Q: What does LDA give for an atomically thin sheet of ZnSn<sub>4</sub>MgO<sub>6</sub> in Cm (1 layer)?
A: The effective mass of electrons is 0.94 m_e.